According to r2SCAN, Zn$_{2}$FeMn [I4/mmm, #139] has a Mn 3d projected DOS at the Fermi level (states/eV per Mn atom) of 0.47, a Fe 3d projected DOS at the Fermi level (states/eV per Fe atom) of 0.93 and a Zn 3d projected DOS at the Fermi level (states/eV per Zn atom) of 0.013.
At the r2SCAN level, SrPtCuSb2 [P4/nmm] shows a D(E$_{F}$) of 0.28 per eV per atom.
At the r2SCAN level, Ir$_{5}$Ti$_{2}$Si [Pbam, #55] shows a G of 151 GPa, a modulus of elasticity of 388 GPa, a Poisson's ratio σ of 0.28, a ρ of 16.1 g/cc, a bulk modulus (K) of 295 GPa and an A^U of 0.21.
At the r2SCAN level, Na3BP2 [P21/c] shows a shortest B–P bond length of 1.77 Å, a shortest Na–B bond length of 2.81 Å and a shortest Na–P bond length of 2.81 Å.
According to r2SCAN+U, BaFe$_{2}$P$_{2}$O$_{8}$ [P1, #1] has a main component V$_{zz}$ of the EFG tensor at Ba of 10.3 ×10²¹ V/m², an EFG asymmetry (Ba) of 0.05, an abs(C$_{Q}$) for Ba of 59.0 MHz and a highest-frequency Ba NQR line of 29.5 MHz.
According to r2SCAN+U, CaFe2Ti2(PO4)6 [R3] has a ΔH$_{f}$ of -2.5 eV atom⁻¹.
At the r2SCAN level, Au$_{2}$Pt$_{4}$La$_{3}$ [C2/m, #12] shows a 5d orbital population per Au atom (occupied states) of 9.6 and an occupied Au 5d band center relative to the Fermi level of -4.58 eV.
According to r2SCAN, Al$_{3}$Fe$_{8}$Nb [P3m1, #156] has a volume of 13 Å³/atom.